Compound, Symmetry, Case, Theory, Remark, Energy of formation [eV]
tungstic oxide, "Pm3̄m, no. 221", "neutral H at an interstitial site, 32-atom simulation cell, W-rich chemical potentials", LAK, doubtful: it includes the strain energy of another functional's geometry, 2.37
ordered Hf₀.₅Ti₀.₅Se₂, "P3̄m1, no. 164", "neutral interstitial Hf, 24-atom supercell, referenced to the pure elements", PET-OMAD-S (machine-learned potential), doubtful: it includes the strain energy of another functional's geometry, -1.88
α-silicon nitride, "P31c, no. 159", "neutral vacancy on the N sublattice (site 3 of 4), 28-atom simulation cell, N-rich chemical potentials", PET-OMat-S (machine-learned potential), -, 5.02
germanium monosulfide, -, "neutral S antisite on the Ge site in a sheet, 32-atom simulation cell, S-rich chemical potentials", GGA-PBE, -, 1.15
Sn2Si3C2Ge3, Cm, "neutral Ge-on-Sn antisite (4-fold site), 30-atom cell, from the pure elements", DFT-LDA, -, -0.73
potassium sodium chloride (K₂NaCl₃), "P3̄m1, no. 164", "neutral interstitial K, 24-atom supercell under -1.2% (0001) biaxial strain ({111} of the parent cubic lattice), pure-element chemical potentials", SCAN, doubtful: it includes the strain energy of another functional's geometry, 2.02
SrMg₂CS, "P3m1, no. 156", "neutral vacancy on the S sublattice, 30-atom supercell, referenced to the pure elements", MACE-MPA-0+D3(BJ) (machine-learned potential), -, 4.38
Th-Ir-Ga compound ThIrGa, "P31m, no. 157", "neutral vacancy on the Th sublattice, 27-atom supercell, referenced to the pure elements", r²SCAN, -, 4.41
ordered Ge₁.₅Si₁.₅N₄, "P6̄, no. 174", "neutral Si antisite on the Ge site, 28-atom supercell, referenced to the pure elements", r²SCAN, -, -2.61
ordered Ta₁.₅Nb₀.₅O₅, "Pm, no. 6", "neutral interstitial Nb, 28-atom supercell, referenced to the pure elements", DFT-LDA, -, 2.24
cobalt nickel silicide (Co₃NiSi₈), "I4/mmm, no. 139", "neutral vacancy on the Co sublattice (site 1 of 2), 24-atom supercell, referenced to the pure elements", GGA-PBE, doubtful: it includes the strain energy of another functional's geometry, 2.15
indium aluminum phosphide (In₂AlP₃), "P3m1, no. 156", "neutral vacancy on the Al sublattice, 24-atom supercell, referenced to the pure elements", PBEsol+D3(BJ), doubtful: it includes the strain energy of another functional's geometry, 4.72
LuNbO4, P2/c, "neutral O vacancy (4-fold site), 24-atom cell, from the pure elements", MACE-MPA-0 (machine-learned potential), -, 5.45
ordered Sn₀.₁₂₅Si₀.₈₇₅C, "Cm, no. 8", "neutral vacancy on the Si sublattice (site 5 of 7), 32-atom supercell, referenced to the pure elements", WC, doubtful: it includes the strain energy of another functional's geometry, 7.35
barium gallium arsenide (Ba₇Ga₄As₉), "Pmmn, no. 59", "neutral vacancy on the Ba sublattice (7-fold site), 40-atom supercell, referenced to the pure elements", AM05, doubtful: it includes the strain energy of another functional's geometry, 4.29
K₆Si₂O₇, "P2₁/c, no. 14", "neutral H at an interstitial site, 30-atom supercell, referenced to the pure elements", r²SCAN+D3(BJ), doubtful: it includes the strain energy of another functional's geometry, 2.17
TiSSe, -, "neutral vacancy on the S sublattice in a sheet, 36-atom supercell, referenced to the pure elements", GGA-PBE, -, 1.84
YTeF, "R3̄m, no. 166", "neutral vacancy on the Y sublattice (next to 6 Te), 24-atom supercell, referenced to the pure elements", GGA-PBEsol, doubtful, 5.29
HfZrSSe₃, "P3m1, no. 156", "neutral vacancy on the S sublattice, 24-atom supercell at +0.75% equibiaxial strain parallel to (0001), pure elements as reservoirs", PET-OMat-S+D3(BJ) (machine-learned potential), -, 3.90
CSi₃, "P4̄m2, no. 115", "neutral vacancy on the C sublattice, 32-atom simulation cell, C-rich chemical potentials", GGA-PBEsol, -, 0.90
Si₁₁C, "Cm, no. 8", "neutral vacancy on the Si sublattice (site 2 of 11), 36-atom simulation cell, Si-rich chemical potentials", revPBE, doubtful: it includes the strain energy of another functional's geometry, 2.29
ordered Mg₀.₅Zn₀.₅Se, "R3̄m, no. 166", "neutral Mg antisite on the Zn site, 28-atom supercell, referenced to the pure elements", DFT-LDA, doubtful: it includes the strain energy of another functional's geometry, -1.94
hafnium tantalum niobium nitride (HfTa₂Nb₃N₆), "Pm, no. 6", "neutral C at an interstitial site, 24-atom supercell, referenced to the pure elements", rev-vdW-DF2, doubtful: it includes the strain energy of another functional's geometry, 4.62
Re-Mn-Pt compound ReMn₅Pt₂, "P4/mmm, no. 123", "neutral vacancy on the Pt sublattice (next to 12 Mn), 32-atom supercell, referenced to the pure elements", r²SCAN, doubtful: it includes the strain energy of another functional's geometry, 3.08
manganese nickel fluoride (MnNiF₄), "Cmmm, no. 65", "neutral Mn antisite on the Ni site, 24-atom supercell, referenced to the pure elements", GGA-PBEsol, doubtful, -1.70
Ru-Ga compound RuGa₃, "P4₂/mnm, no. 136", "neutral vacancy on the Ru sublattice, 32-atom simulation cell, Ru-rich chemical potentials", GGA-PBE, doubtful: it includes the strain energy of another functional's geometry, 2.32
manganese(II) telluride, "P3̄m1, no. 164", "neutral interstitial Te, 36-atom simulation cell, Mn-rich chemical potentials", DFT-LDA, doubtful: it includes the strain energy of another functional's geometry, 3.69
tantalum tungsten molybdenum silicide (TaW₂MoSi₈), "P2/m, no. 10", "neutral B at an interstitial site, 24-atom supercell, referenced to the pure elements", r²SCAN, -, 1.47
Sn4GeSi7, Pm, "neutral Si vacancy (site 5 of 7), 24-atom cell, from the pure elements", PET-OMat-S (machine-learned potential), -, 1.78
titanium carbide (Ti₈C₅), "R3̄m, no. 166", "neutral H at an interstitial site, 26-atom supercell, referenced to the pure elements", GGA-PBE, -, -0.92
yttrium scandium aluminum nitride (Y₂ScAlN₄), "R3̄m, no. 166", "neutral vacancy on the N sublattice (next to 3 Sc and 3 Y), 32-atom supercell, referenced to the pure elements", GGA-PBE, -, 3.56
Li2Ca, Fd-3m, "neutral H interstitial, 24-atom cell, Li-rich", r²SCAN+D3(BJ), doubtful: it includes the strain energy of another functional's geometry, -0.63